Calculated properties

Task: estimate the PBEsol result for TiPdNiGa (space group F-43m).
Answer: calculated E_g 0.0 eV

Task: estimate the HSEsol result for Rh4TiHf5 (space group P4/mmm, No. 123).
Answer: calculated E_g 0.0 eV

Q: What does r²SCAN+SOC give for a (100)-oriented surface of ZnRh3Hf4 (space group I4/mmm, No. 139) (4.6 Å film)?
A: The calculated E_g is 0.0 eV.

Task: estimate the MS2 result for K2ICl (space group P4/mmm, No. 123).
Answer: calculated E_g 5.0 eV

Q: What does HSE06+D3 give for a sheet of WMoS3Se (space group P2/m) (2 layers)?
A: The calculated E_g is 1.9 eV.

Task: estimate the r²SCAN+SOC result for Sr2IrN2 (space group I4/mmm).
Answer: calculated E_g 0.0 eV

Q: What does HSE06 give for SnIn5 (space group R32, No. 155)?
A: The calculated E_g is 0.0 eV.

Q: What does HSE06 give for the (11-20) surface of Ti3TaIn2C2 (space group P3m1) (6.2 Å film)?
A: The calculated E_g is 0.0 eV.

Task: estimate the optB88-vdW result for CaMg5ZnCu (space group Imm2).
Answer: calculated E_g 0.0 eV

Task: estimate the HSE06 result for Ni2La2AsP (space group P-6m2, No. 187).
Answer: calculated E_g 0.0 eV

Q: What does HSE06 give for CuAlTeS (space group P-4)?
A: The calculated E_g is 2.2 eV.

Q: What does vdW-DF-cx give for the (010) surface of VPd5 (space group Cmmm) (22.8 Å film)?
A: The calculated E_g is 0.0 eV.

Task: estimate the HSEsol result for a (11-20)-oriented surface of Mg2CaAsSb (space group P3m1, No. 156) (13.5 Å film).
Answer: calculated E_g 1.6 eV

Q: What does HSE06 give for BiF3 (bismuth(III) fluoride) (space group Cmcm, No. 63)?
A: The calculated E_g is 6.4 eV.

Task: estimate the HSE06 result for a (11-20)-oriented surface of InCdAsS (space group R3m, No. 160) (8.5 Å film).
Answer: calculated E_g 2.0 eV

Task: estimate the HSE06 result for a (11-20)-oriented surface of AuSrAs (space group P63/mmc, No. 194) (4.5 Å film).
Answer: calculated E_g 1.3 eV

Q: What does HISS give for LaMgNO (space group Pca21, No. 29)?
A: The calculated E_g is 3.0 eV.

Task: estimate the HISS result for a (10-10)-oriented surface of Bi2AuMg6 (space group P-62m, No. 189) (6.6 Å film).
Answer: calculated E_g 0.0 eV

Q: What does HSE06 give for the (11-20) surface of Ti2Ni3Si4 (space group P-3m1) (5.7 Å film)?
A: The calculated E_g is 0.0 eV.

Task: estimate the HSE12 result for RaCoO6At (space group P312).
Answer: calculated E_g 3.2 eV

Task: estimate the r2SCAN result for a (010) film of Mg2CuNiGe2 (about 12 Å thick ({001} on the underlying tetragonal axes), with Cd for the outermost Mg).
Answer: calculated E_g 0.0 eV

Q: What does r²SCAN+D3(BJ) give for a (110)-oriented surface of AlZnMg3 (space group C2/m, No. 12) (12.5 Å film)?
A: The calculated E_g is 0.0 eV.

Task: estimate the r²SCAN+rVV10 result for a (101)-oriented surface of Ti5Sb3 (space group I4/mcm, No. 140) (12.0 Å film).
Answer: calculated E_g 0.0 eV

Task: estimate the r2SCAN result for the (10-10) surface of Mg2IrAl3 (space group P63/mmc) (4.5 Å film).
Answer: calculated E_g 0.0 eV